We ran AMSET without the carriers' screening of phonons (r2SCAN's bands fitted to HSE06's, with spin-orbit coupling) on Ag2 O2 Zn1 (space group #14) and found that its POP share of the total electron scattering rate at 900 K (pure crystal) is 96 %, its thermoelectric power factor (PF) anisotropy ratio, best/worst axis, with electron doping optimised for the best axis (AMSET, T = 900 K) is 1.9, its n-type PF_max at 900 K (AMSET, best axis) is 8.8 μW/(cm K²), its σ (AMSET, ne = 10¹⁹ cm⁻³, T = 900 K) is 22 S/cm and its electron drift mobility μ computed using AMSET at a carrier density of 10¹⁹ cm⁻³ and 900 K is 14 cm² V⁻¹ s⁻¹. We ran AMSET without the carriers' screening of phonons (r2SCAN's bands fitted to HSE06's, with spin-orbit coupling) on Cd2 Hg1 Mg1 S4 (space group #121) and found that its POP share of the total electron scattering rate at 900 K (pure crystal) is 96 %, its thermoelectric power factor (PF) anisotropy ratio, best/worst axis, with electron doping optimised for the best axis (AMSET, T = 900 K) is 1.1, its n-type PF_max at 900 K (AMSET, best axis) is 3.5 μW/(cm K²), its σ (AMSET, ne = 10¹⁹ cm⁻³, T = 900 K) is 45 S/cm and its electron drift mobility μ computed using AMSET at a carrier density of 10¹⁹ cm⁻³ and 900 K is 28 cm² V⁻¹ s⁻¹. We ran AMSET without the carriers' screening of phonons (r2SCAN's bands fitted to HSE06's, with spin-orbit coupling) on Cu1 Na1 Sb2 (space group #33) (temperature: 900, bands: hse06, carriers: electrons, doping: 19) and found that its POP share of the total electron scattering rate at 900 K (pure crystal) is 76 %, its polar optical phonon scattering rate of electrons in the pure crystal at 900 K is 34.3 per ps and its Seebeck coefficient calculated with AMSET at 900 K and an electron concentration of 10¹⁹ cm⁻³ is -403 μV/K. When In16 O17 (space group #38) is calculated with AMSET without the carriers' screening of phonons (r2SCAN's bands fitted to HSE06's, with spin-orbit coupling), the POP share of the total electron scattering rate at 900 K (pure crystal) is 97 %, the thermoelectric power factor (PF) anisotropy ratio, best/worst axis, with electron doping optimised for the best axis (AMSET, T = 900 K) is 47.2, the n-type PF_max at 900 K (AMSET, best axis) is 2.6 μW/(cm K²), the σ (AMSET, ne = 10¹⁹ cm⁻³, T = 900 K) is 21 S/cm and the electron drift mobility μ computed using AMSET at a carrier density of 10¹⁹ cm⁻³ and 900 K is 13 cm² V⁻¹ s⁻¹. We ran AMSET without the carriers' screening of phonons (r2SCAN's bands fitted to HSE06's, with spin-orbit coupling) on Ge2 Pb1 Te3 (space group #156) (temperature: 900, bands: hse06, carriers: electrons, doping: 19) and found that its POP share of the total electron scattering rate at 900 K (pure crystal) is 75 %, its polar optical phonon scattering rate of electrons in the pure crystal at 900 K is 81.1 per ps, its σ (AMSET, ne = 10¹⁹ cm⁻³, T = 900 K) is 125 S/cm and its Seebeck coefficient calculated with AMSET at 900 K and an electron concentration of 10¹⁹ cm⁻³ is -358 μV/K. When Ge2 Pb1 Sn1 Te4 (space group #160) (temperature: 900, bands: hse06, carriers: electrons, doping: 19) is calculated with AMSET without the carriers' screening of phonons (r2SCAN's bands fitted to HSE06's, with spin-orbit coupling), the POP share of the total electron scattering rate at 900 K (pure crystal) is 78 %, the polar optical phonon scattering rate of electrons in the pure crystal at 900 K is 77.7 per ps, the σ (AMSET, ne = 10¹⁹ cm⁻³, T = 900 K) is 122 S/cm and the Seebeck coefficient calculated with AMSET at 900 K and an electron concentration of 10¹⁹ cm⁻³ is -340 μV/K. When Ag1 In1 Mg2 Se4 (space group #8) is calculated with AMSET without the carriers' screening of phonons (r2SCAN's bands fitted to HSE06's, with spin-orbit coupling), the POP share of the total electron scattering rate at 900 K (pure crystal) is 95 %, the thermoelectric power factor (PF) anisotropy ratio, best/worst axis, with electron doping optimised for the best axis (AMSET, T = 900 K) is 1.9, the n-type PF_max at 900 K (AMSET, best axis) is 5.1 μW/(cm K²), the σ (AMSET, ne = 10¹⁹ cm⁻³, T = 900 K) is 66 S/cm and the electron drift mobility μ computed using AMSET at a carrier density of 10¹⁹ cm⁻³ and 900 K is 41 cm² V⁻¹ s⁻¹. We ran AMSET without the carriers' screening of phonons (r2SCAN's bands fitted to HSE06's, with spin-orbit coupling) on B8 magnesium telluride and found that its POP share of the total electron scattering rate at 900 K (pure crystal) is 99 %, its thermoelectric power factor (PF) anisotropy ratio, best/worst axis, with electron doping optimised for the best axis (AMSET, T = 900 K) is 1.5, its n-type PF_max at 900 K (AMSET, best axis) is 13.0 μW/(cm K²), its σ (AMSET, ne = 10¹⁹ cm⁻³, T = 900 K) is 41 S/cm and its electron drift mobility μ computed using AMSET at a carrier density of 10¹⁹ cm⁻³ and 900 K is 25 cm² V⁻¹ s⁻¹. When In1 O3 Sc1 (space group #148) is calculated with AMSET without the carriers' screening of phonons (r2SCAN's bands fitted to HSE06's, with spin-orbit coupling), the POP share of the total electron scattering rate at 900 K (pure crystal) is 99 %, the thermoelectric power factor (PF) anisotropy ratio, best/worst axis, with electron doping optimised for the best axis (AMSET, T = 900 K) is 1.4, the n-type PF_max at 900 K (AMSET, best axis) is 2.9 μW/(cm K²), the σ (AMSET, ne = 10¹⁹ cm⁻³, T = 900 K) is 13 S/cm and the electron drift mobility μ computed using AMSET at a carrier density of 10¹⁹ cm⁻³ and 900 K is 8 cm² V⁻¹ s⁻¹. We ran AMSET without the carriers' screening of phonons (r2SCAN's bands fitted to HSE06's, with spin-orbit coupling) on Mo1 O6 W1 (space group #146) (temperature: 900, bands: hse06, carriers: electrons, doping: 19) and found that its POP share of the total electron scattering rate at 900 K (pure crystal) is 82 %, its polar optical phonon scattering rate of electrons in the pure crystal at 900 K is 421.1 per ps, its σ (AMSET, ne = 10¹⁹ cm⁻³, T = 900 K) is 4 S/cm and its Seebeck coefficient calculated with AMSET at 900 K and an electron concentration of 10¹⁹ cm⁻³ is -569 μV/K. When Al1 Ga1 K2 Sn4 (space group #4) (temperature: 900, bands: hse06, carriers: electrons, doping: 19) is calculated with AMSET without the carriers' screening of phonons (r2SCAN's bands fitted to HSE06's, with spin-orbit coupling), the POP share of the total electron scattering rate at 900 K (pure crystal) is 83 %, the polar optical phonon scattering rate of electrons in the pure crystal at 900 K is 23.1 per ps and the Seebeck coefficient calculated with AMSET at 900 K and an electron concentration of 10¹⁹ cm⁻³ is -373 μV/K. We ran AMSET without the carriers' screening of phonons (r2SCAN's bands fitted to HSE06's, with spin-orbit coupling) on Li1 Mo1 O2 (space group #216) and found that its POP share of the total electron scattering rate at 900 K (pure crystal) is 95 %, its thermoelectric power factor (PF) anisotropy ratio, best/worst axis, with electron doping optimised for the best axis (AMSET, T = 900 K) is 1.0, its n-type PF_max at 900 K (AMSET, best axis) is 6.4 μW/(cm K²), its σ (AMSET, ne = 10¹⁹ cm⁻³, T = 900 K) is 1 S/cm and its electron drift mobility μ computed using AMSET at a carrier density of 10¹⁹ cm⁻³ and 900 K is 1 cm² V⁻¹ s⁻¹. We ran AMSET without the carriers' screening of phonons (r2SCAN's bands fitted to HSE06's, with spin-orbit coupling) on CsSn3As3 (space group Pnma) (temperature: 900, bands: hse06, carriers: electrons, doping: 19) and found that its POP share of the total electron scattering rate at 900 K (pure crystal) is 83 %, its polar optical phonon scattering rate of electrons in the pure crystal at 900 K is 147.2 per ps and its Seebeck coefficient calculated with AMSET at 900 K and an electron concentration of 10¹⁹ cm⁻³ is -422 μV/K. When Al1 Ga1 Na2 Sn4 (space group #4) (temperature: 900, bands: hse06, carriers: electrons, doping: 19) is calculated with AMSET without the carriers' screening of phonons (r2SCAN's bands fitted to HSE06's, with spin-orbit coupling), the POP share of the total electron scattering rate at 900 K (pure crystal) is 88 %, the polar optical phonon scattering rate of electrons in the pure crystal at 900 K is 35.2 per ps and the Seebeck coefficient calculated with AMSET at 900 K and an electron concentration of 10¹⁹ cm⁻³ is -368 μV/K. We ran AMSET without the carriers' screening of phonons (r2SCAN's bands fitted to HSE06's, with spin-orbit coupling) on 2H-gallium antimonide (temperature: 900, bands: hse06, carriers: electrons, doping: 19) and found that its POP share of the total electron scattering rate at 900 K (pure crystal) is 60 %, its polar optical phonon scattering rate of electrons in the pure crystal at 900 K is 10.9 per ps, its σ (AMSET, ne = 10¹⁹ cm⁻³, T = 900 K) is 640 S/cm and its Seebeck coefficient calculated with AMSET at 900 K and an electron concentration of 10¹⁹ cm⁻³ is -263 μV/K.